Calculated properties

We ran transition-state theory on ωB97M(2)//PBE0-D3(BJ) on the gas-phase reaction Mg(vinyl)2 → MgH(vinyl) + C2H2 (remark: not checked against measurements) and found that its log10 of the high-pressure-limit unimolecular rate constant k∞ in s⁻¹ at 200 °C is -9.0, its log10 of the high-pressure-limit unimolecular rate constant k∞ in s⁻¹ at 300 °C is -5.1 and its log10 of the high-pressure-limit unimolecular rate constant k∞ in s⁻¹ at 400 °C is -2.4.

When the aqueous cleavage of the Si-O bond of Si(OSi(OH)3)(OH)2-OSi(OH)3 (a cluster model of SiO2) by HF with H3O⁺ (1 M pre-complexed etchant, +3 explicit H2O, associative route) is calculated with r²SCAN-D4/SMD//B3LYP-D4 (remark: this method missed its lab check), the Gibbs free energy of the reactant complex relative to the separated reactants at 25 °C is 7.9 kJ/mol, the Gibbs energy of activation for TS1 measured from the separated reactants (Si-F formation and H transfer, 25 °C) is 47.1 kJ/mol, the free energy of intermediate 1 (adduct) at 25 °C with respect to the separated reactants is 21.0 kJ/mol, the relative free energy at 25 °C of the adduct formed as the second intermediate, with the sum of the isolated reactants set to zero is 39.4 kJ/mol, the relative Gibbs energy of intermediate 3 (adduct, 25 °C, separated reactants = 0) is 34.9 kJ/mol and the ΔG_TS4 relative to the sum of the isolated reactants (Si-O scission, T = 25 °C) is 36.6 kJ/mol.

When an In atom (neighbours O at 2.06, 2.08, 2.16, 2.18 and 2.25 Å; nearest metal In at 3.09 Å; 2.36 Å from the defect) at an O vacancy (charge +1; the missing O was bonded to 2 In, 1 Ga and 1 Zn; nearest metals Ga at 1.9 Å, In at 2.4 Å, In at 2.5 Å, Zn at 2.5 Å and In at 3.6 Å) in amorphous In-Ga-Zn oxide (In:Ga:Zn = 3:1:1) is calculated with DFT (r2SCAN) (remark: a learned potential made the glass; it may ionize in a larger cell; this form is never the stable one in HSE06), the l = 0 component of the spin population in the atom's PAW augmentation sphere is 0.010 electrons, the p-orbital spin population in the atom's PAW sphere is 0.005 electrons and the d-orbital spin population in the atom's PAW sphere is 0.003 electrons.

We ran transition-state theory on optB88-vdW//r²SCAN+rVV10 on the reaction Ru(tmm)(CO)3 → Ru(tmm)(CO)2* + CO (Ru(tmm)(CO)3 = tricarbonyl(trimethylenemethane)ruthenium) on TiN(111) ending in a complete oxygen layer at the would-be nitrogen sites, with every third O atom bonded to H (in-plane cell area 0.93 nm², pressure of the gas 10 Pa) (remark: r2SCAN+rVV10 missed its lab check on sticking probabilities; a structure isn't fully relaxed; an approximate top, which may be no true saddle; with estimated vibrations) and found that its Arrhenius activation energy of the reaction from the adsorbed state at 250 °C is 1.67 eV, its log10(k/s⁻¹) from the adsorbed state at 250 °C is -3.1, its decadic logarithm of the reverse reaction rate constant, k in s⁻¹, at 250 °C is 5.2 and its log10 of the reaction probability at 250 °C is -13.7.